## SrAlGe, (11-20)-oriented film, about 11 Å thick (on the ordered crystal's own axes), with Cu for the outermost Al
r²SCAN results
average DOS within approximately ±0.2 eV of the Fermi level: 0.259 states/eV per atom